DFT results

1. rhombohedral InGa2BSb4 in R3m: MACE-MPA-0 (machine-learned potential) shear modulus (Hill average) 20.57 GPa, Young's modulus (Hill average) 54.18 GPa, elastic constant C11 76.13 GPa, elastic constant C12 33.07 GPa, elastic constant C13 31.73 GPa, elastic constant C33 102.7 GPa
2. trigonal In7Sn2 in P-31m: HSE06 hybrid DFT lowest optical phonon at the zone centre (negative if imaginary) 31.64 cm⁻¹
3. orthorhombic Hf2AlSi2 in Immm, -0.8% biaxial strain in the (010) plane: DFT (PBEsol) (remark: without LO-TO splitting) top optical phonon 452 cm⁻¹
4. tetragonal Fe2Co in I4/mmm, at 8 GPa: r2SCAN+rVV10 density of states within about 0.2 eV of the Fermi level 0.374 states/eV per atom, mean Fermi velocity 5.762 10⁵ m/s, spin polarisation near the Fermi level -26.53 %, largest spin moment on one atom 2.882 μB
5. tetragonal SrCaZn in P4/nmm: HSE06 hybrid DFT (remark: without LO-TO splitting) top optical phonon 207 cm⁻¹
6. trigonal RaInO6I in P312, on the lattice of RaAlO6I: r2SCAN meta-GGA lowest optical phonon at the zone centre (negative if imaginary) 51.33 cm⁻¹, mean electronic relative permittivity 3.223, long-wavelength refractive index (mean over directions) 1.795, birefringence (extraordinary less ordinary index) -0.019
7. triclinic Zn3Al in P-1: HISS computed band gap 0.00 eV
8. ZrSn2Se4Te2 in P3m1: r2SCAN+rVV10+SOC volume 28.0 Å³ per atom